Simulation summary

Compound	Space group	Case	Functional	Remark	Result	expt.
IrCoSi2	P21	(100) surface, 13.7 Å film	vdW-DF	doubtful: it includes the strain energy of another functional's geometry	surface energy 1.92 J/m2	-
(0 1 0)-oriented fergusonite NbLaO4 surface	-	17.1-Å-thick slab	HSE06@PBE	-	ionization potential 8.07 eV	-
Al2Nb3TiC2	P3m1	N_C defect (next to 3 Nb and 3 Ti), 1/8 substitution	PBEsol	doubtful: it includes the strain energy of another functional's geometry	substitution energy -1.67 eV	-
TiSnSe4	Imma	-	PBE	doubtful: it includes the strain energy of another functional's geometry	formation energy -0.66 eV/atom	-
Pd2As	P31m	V_Pd[0] defect (11-fold site), in the arsenic-rich limit, using a cell of 27 atoms	MACE-MPA-0 (machine-learned potential)	-	formation energy -0.01 eV	-
bcc Fe	-	-	PBEsol	-	magnetic moment 2.13 μB/atom	saturation moment per atom 2.22 μB (from saturation magnetisation)
Ge2SbGaTe5	P3m1	-	PET-OMat-S (machine-learned potential)	doubtful: it includes the strain energy of another functional's geometry	formation energy -0.12 eV/atom	-
Ag3Zn	P63/mmc	-	MACE-MPA-0 (machine-learned potential)	-	formation energy -0.03 eV/atom	-
zinc-blende InAs	-	-	MACE-MPA-0 (machine-learned potential)	-	highest zone-centre vibration of the computed cell 206.0 cm⁻¹	-
(1 1 0)-oriented TaScGe4 surface	F222	8.9-Å-thick slab	PBE	-	mean distance to the nearest neighbour 2.630 Å; distance between the film's outermost nuclei 8.106 Å; shortest distance between two atoms 2.593 Å	-
Ti5CN4	Immm	-	SevenNet-0 (machine-learned potential)	-	lowest optical phonon at the zone centre (negative if imaginary) 144.0 cm⁻¹	-
(11-20)-oriented δ-WN surface	P-6m2	7.2-Å-thick slab	r²SCAN+rVV10	doubtful: it includes the strain energy of another functional's geometry	surface energy 2.39 J/m2	-
body-centered cubic Au	-	-	WC	-	density of states within about 0.2 eV of the Fermi level 0.281 states/eV per atom; mean Fermi velocity 14.08 10⁵ m/s	-
L10 MnGa	P4/mmm	(110) surface, 11.3 Å film	LDA	-	work function 4.76 eV	-
GeSSe	P3m1	two-dimensional (2D) nanosheet, 2L	HSE06	-	calculated smallest direct gap 1.188 eV	-
beta-brass (ZnCu)	Pm-3m	(1 1 0)-oriented surface, 10.5-Å-thick slab	PBE	-	surface energy 1.08 J/m2	-